First-principles data

| compound | symmetry | functional | spectral reflectance R(λ) at 450 nm [%] | spectral reflectance R(λ) at 550 nm [%] | spectral reflectance R(λ) at 633 nm [%] | spectral reflectance R(λ) at 650 nm [%] |
|---|---|---|---|---|---|---|
| Al$_{3}$CaPd | I4mm, tetragonal | DFT (r2SCAN) | 51 | 64 | 70 | 70 |
| Bi$_{5}$Ca$_{2}$La | I4/mmm, tetragonal | r2SCAN+rVV10 | 49 | 50 | 57 | 59 |